DFT results

## HI decomposition (HI* → H* + I*) over O-modified Ru(0001) with 11.8 O adatoms per nm², simulation cell of 1.02 nm² in the surface plane
RPBE//rev-vdW-DF2 results
remark: the clean surface's value is doubtful; the saddle is mainly another motion than the bond's breaking
energy of the transition state less that on the clean surface, both relative to the gas: 0.60 eV

## reaction TiCpCl3* → Ti(cyclo[CCHCHCHCH])Cl3* + H* on Al-terminated γ-TiAl(110) precovered with 3.7 CH3CH(CH2)CH3 per nm², simulation cell of 1.37 nm² in the surface plane
r2SCAN+rVV10//rev-vdW-DF2 results
remark: the same calculation in rev-vdW-DF2 missed its lab check on clean surfaces' barriers; the surface itself rearranges; the energy of spin polarization is rev-vdW-DF2's; the layer rearranges into a higher form than its reference, and a lower one may exist; may include a further rebuilding of the surface; the slab's lower magnetic state isn't used; it binds differently on the clean surface
energy of the transition state less that on the clean surface, both relative to the gas: 1.19 eV

## the reaction Si2Cl6* → SiCl2SiCl3* + Cl* on Si-terminated Mo3Si(110) precovered with 7.4 Cl per nm², 1.35 nm² cell
RPBE//rev-vdW-DF2 results
remark: the barrier may be too high, as the path starts above the reactants' lowest state; the layer rearranges into a higher form than its reference, and a lower one may exist; it binds differently on the clean surface; the clean surface's value is doubtful
energy of the transition state less that on the clean surface, both relative to the gas: 2.95 eV

## bond scission step SiHCl₃* → SiHCl₂* + Cl* on the Ni/Si-terminated (111) facet of NiSi decorated with Ni adatoms at 7.8 nm⁻², simulation cell of 1.16 nm² in the surface plane
RPBE//rev-vdW-DF2 results
remark: the clean surface was searched harder than the layer; only an estimate, as no saddle converged; it binds differently on the clean surface
energy of the transition state less that on the clean surface, both relative to the gas: -1.48 eV

## reaction Rh(EtCp)(cod)* → Rh(EtCp)* + cod* on Rh(111) precovered with 5.7 CO per nm², 1.57 nm² cell, cod: 1,5-cyclooctadiene
RPBE//rev-vdW-DF2 results
remark: the barrier may be too high, as the path starts above the reactants' lowest state; DFT didn't follow the whole path; the clean surface's value is doubtful
energy of the transition state less that on the clean surface, both relative to the gas: 0.24 eV

## H₂* dissociation to 2 H* on PF₃/Mo(110) at a coverage of 3.6 PF₃/nm², simulation cell of 1.12 nm² in the surface plane
rev-vdW-DF2 results
remark: this method missed its lab check on clean surfaces' barriers; the clean surface's value is doubtful
energy of the transition state less that on the clean surface, both relative to the gas: -0.03 eV

## reaction Al(CH3)3* → Al(CH3)2* + CH3* on Al-terminated RuAl(100) precovered with 1.9 dmbd per nm², 1.61 nm² cell, dmbd: 2,3-dimethylbutadiene
rev-vdW-DF2 results
remark: this method missed its lab check on clean surfaces' barriers; the clean surface's cell may differ in width
energy of the transition state less that on the clean surface, both relative to the gas: 0.58 eV

## conversion of adsorbed Ir(acac)3 into adsorbed Ir(CH₃C(O)CC(CH₃)O)(acac)2 plus adsorbed H on Ir(211) covered beforehand with 5.5 CO per nm², 1.82 nm² cell, acac: acetylacetonate
RPBE//rev-vdW-DF2 results
energy of the transition state less that on the clean surface, both relative to the gas: 1.76 eV

## reaction Ni(EtCp)2* → Ni(EtCp)* + (EtCp)* on Al/Ni-terminated NiAl(110) precovered with 2.4 (EtCp) per nm², simulation cell of 1.64 nm² in the surface plane
r2SCAN+rVV10//rev-vdW-DF2 results
remark: the same calculation in rev-vdW-DF2 missed its lab check on clean surfaces' barriers; the layer rearranges into a higher form than its reference, and a lower one may exist; the search may have missed a lower arrangement of the layer; DFT didn't follow the whole path; the saddle is mainly another motion than the bond's breaking; the clean surface's value is doubtful
energy of the transition state less that on the clean surface, both relative to the gas: 1.83 eV

## Ta–Cl bond cleavage in TaCl* on Al-terminated Al₃Ta(110) precovered to 8.6 C per nm², simulation cell of 1.4 nm² in the surface plane
optB88-vdW//rev-vdW-DF2 results
remark: the same calculation in rev-vdW-DF2 missed its lab check on clean surfaces' barriers; the layer has a lower arrangement that the search missed; the saddle has no imaginary mode on a rigid slab; the surface itself rearranges; may include a further rebuilding of the surface
energy of the transition state less that on the clean surface, both relative to the gas: -2.77 eV

## the reaction SiHCl3* → SiCl3* + H* on Ni-terminated δ-Ni2Si(100) (axes b < a < c) precovered with 22.9 Ni per nm², 1.05 nm² cell
optB88-vdW//rev-vdW-DF2 results
remark: the same calculation in rev-vdW-DF2 missed its lab check on clean surfaces' barriers; the saddle is mainly another motion than the bond's breaking; it binds differently on the clean surface
energy of the transition state less that on the clean surface, both relative to the gas: 0.48 eV

## the reaction Nb(CH3)3Cl2* → Nb(CH2)(CH3)2Cl2* + H* on Si-terminated NbSi2(10-12) precovered with 5.2 I per nm², 1.53 nm² cell
rev-vdW-DF2 results
remark: this method missed its lab check on clean surfaces' barriers; it binds differently on the clean surface
energy of the transition state less that on the clean surface, both relative to the gas: 1.88 eV